At the PET-OMAD-S (machine-learned potential) level, neutral antisite tungsten on the titanium sublattice (WTi) (site 1 of 2) in Ti2TaWN2 in P4mm, tetragonal (pure-element reservoirs, 24-atom supercell) shows a ΔEf of 0.29 eV. According to DFT-PBE, WSiC2 in P6_3mc, hexagonal has a V/N of 11.8 Å^3/atom. According to DFT-PBEsol, the (010) surface of Nb2AsP in Pc (9.6 Å film) has a work function φ of 4.01 eV. According to PET-OMat-S (machine-learned potential), a neutral vacancy on the iron sublattice (VFe) in FeNiSb2S2 in Pm, monoclinic (pure-element reservoirs, 24-atom supercell) has a ΔEf of 0.90 eV. At the r²SCAN+D3(BJ) level, CaCl2 in R-3m, rhombohedral shows a unit cell dimension a of 4.108 angstrom and a cell parameter along the c axis of 16.83 angstrom. At the DFT-PBEsol level, the (11-20) surface of Si2CGe in R3m (8.4 Å film) shows a work function φ of 4.44 eV. At the PBE+D3(BJ) level, chlorine at the sulfur position (ClS) (site 3 of 3) in MoReS3Te in P3m1, trigonal (doped with 8.33% chlorine) shows an average DOS within approximately ±0.4 eV of the Fermi level of 0.447 states/eV per atom. According to DFT-PBE, the (001) facet of osbornite (TiN) (film thickness 6.4 Å) has a work function φ of 2.93 eV. Measurements on TiN (Fm-3m) find a work function of 3.74 eV (approximate value).